{"compound": "Ba2Cu4GeSb3", "space_group": "C222", "system": "bismuth-on-antimony substitution (Bi_Sb) (4-fold site), 1 of 9 replaced", "method": "DFT-r2SCAN", "mean density of states in a window of roughly ±0.4 eV centred on E_F [states/eV per atom]": 0.343}
{"compound": "intermetallic Hf2MoPt", "space_group": "Fm-3m", "method": "PBEsol+DMFT", "maximum long-time d-shell magnetic moment in the paramagnetic phase [μ_B]": 0.000, "largest equal-time local magnetic moment of any d shell [μ_B]": 1.640}